Calculated properties

compound; functional; remark; E_max(proposed path) − E(adsorbed reactant) [eV]
EtCp–SiCl bond cleavage in adsorbed cyclo[C(CH₂CH₃)(SiCl)CHCHCHCH] on Si-terminated NiSi₂(111) (both fragments adsorbed); r²SCAN+rVV10//rev-vdW-DF2; "the same calculation in rev-vdW-DF2 missed its lab check; no saddle, as the path falls straight to the products"; 0.47